Computed values

TM predicts that the (001) surface of V in Fd-3m (8.0 Å film) (remark: doubtful: it includes the strain energy of another functional's geometry) has a surface energy per unit area of 3.31 J m⁻². When V (bcc, Im-3m) is measured, the mean surface energy is 2.5 J/m². AM05 gives the (101) surface of Mg4ZrAg5 in P4/mmm (12.4 Å film) (remark: doubtful: it includes the strain energy of another functional's geometry) a surface energy per unit area of 1.39 J m⁻².